First-principles data

Crystal, Symmetry, System, Functional, Mean density of states in a window of roughly ±0.4 eV centred on EF [states/eV per atom]
ScTi₂Al₄, No. 139, "neutral hydrogen at an interstitial site, 28 atoms/cell", LAK, 0.716